PBE0-D3(BJ)//ωB97X-D3(BJ) gives gaseous VI4 (name: vanadium tetraiodide) (remark: not checked against measurements; probably a little low, as the bonds to iodine come out too short) an EA_vert of 3.65 eV and a vertical detachment energy of the anion of 4.16 eV.
ωB97M-V//ωB97X-D3(BJ) predicts that gaseous HfO (name: hafnium monoxide) (remark: not checked against measurements; includes a large, rough spin-orbit shift) has an EA_vert of 0.46 eV, an EA (adiabatic) of 0.52 eV and a vertical detachment energy of the anion of 0.63 eV.
r²SCAN-D4//ωB97X-D3(BJ) gives gaseous RuF (name: ruthenium monofluoride) (remark: not checked against measurements; includes a large, rough spin-orbit shift; not a one-electron transition, so may not be a spectrum's first strong band) an EA_vert of 1.41 eV and a vertical detachment energy of the anion of 1.55 eV.
ωB97M-V//ωB97X-D3(BJ) predicts that gaseous Rh(CO)(N2) (name: carbonyl(dinitrogen)rhodium) (remark: not checked against measurements; unsure, as CCSD(T) disagrees) has an EA_vert of 0.98 eV, an EA (adiabatic) of 1.13 eV and a vertical detachment energy of the anion of 1.60 eV.
CCSD(T)//ωB97X-D3(BJ) gives gaseous PbI2 (name: lead diiodide) (remark: not checked against measurements; probably a little low, as the bonds to iodine come out too short) an EA_vert of 1.68 eV and a vertical detachment energy of the anion of 1.97 eV.
CCSD(T)//ωB97X-D3(BJ) predicts that gaseous VCl3I (name: trichloroiodovanadium) (remark: not checked against measurements; a large triples correction; probably a little low, as the bonds to iodine come out too short) has an EA_vert of 3.39 eV and a vertical detachment energy of the anion of 4.10 eV.
ωB97M-V//ωB97X-D3(BJ) gives gaseous Ni(PF3) (name: (trifluorophosphine)nickel) (remark: not checked against measurements) an EA_vert of 0.51 eV, an EA (adiabatic) of 0.66 eV and a vertical detachment energy of the anion of 0.76 eV.
B2GP-PLYP-D3(BJ)//ωB97X-D3(BJ) gives gaseous HfI (name: hafnium monoiodide) (remark: not checked against measurements; spin-contaminated; probably a little low, as the bonds to iodine come out too short) an EA_vert of 0.66 eV and a vertical detachment energy of the anion of 0.86 eV.
B2GP-PLYP-D3(BJ)//ωB97X-D3(BJ) gives gaseous MoCl(OH) (name: chloro(hydroxo)molybdenum) (remark: not checked against measurements; spin-contaminated) an EA_vert of 0.87 eV.
B2GP-PLYP-D3(BJ)//ωB97X-D3(BJ) predicts that gaseous Cu(OH)(dmap) (name: (1-dimethylamino-2-propoxo)(hydroxo)copper) (remark: not checked against measurements; the double hybrid and the other functionals disagree) has an EA_vert of 1.63 eV, an adiabatic electron affinity (rearranged anion) of 2.38 eV and a VDE of the anion after isomerisation of 3.84 eV.
ωB97M-V//ωB97X-D3(BJ) predicts that gaseous CrBr3 (name: chromium tribromide) (remark: not checked against measurements) has an EA_vert of 3.41 eV, an EA (adiabatic) of 4.05 eV and a vertical detachment energy of the anion of 4.57 eV.
CCSD(T)//ωB97X-D3(BJ) predicts that gaseous TeI2 (name: tellurium diiodide) (remark: not checked against measurements; probably a little low, as the bonds to iodine come out too short) has an EA_vert of 1.20 eV and a vertical detachment energy of the anion of 3.37 eV.
r²SCAN-D4//ωB97X-D3(BJ) gives gaseous BCl2I (name: dichloroiodoborane) (remark: not checked against measurements) an EA_vert of 0.39 eV, an EA (adiabatic) of 0.98 eV and a vertical detachment energy of the anion of 1.97 eV.
ωB97M-V//ωB97X-D3(BJ) gives gaseous i-C3F7I (name: heptafluoro-2-iodopropane) (remark: not checked against measurements) an EA_vert of 0.22 eV, an EA (adiabatic) of 1.78 eV and a vertical detachment energy of the anion of 3.25 eV.
B2GP-PLYP-D3(BJ)//ωB97X-D3(BJ) gives gaseous AsI2 (name: arsenic diiodide) (remark: not checked against measurements; probably a little low, as the bonds to iodine come out too short) an EA_vert of 1.82 eV.
B2GP-PLYP-D3(BJ)//ωB97X-D3(BJ) gives gaseous SnFI2 (name: fluorodiiodotin) (remark: not checked against measurements; probably a little low, as the bonds to iodine come out too short) an EA_vert of 3.21 eV and a vertical detachment energy of the anion of 4.11 eV.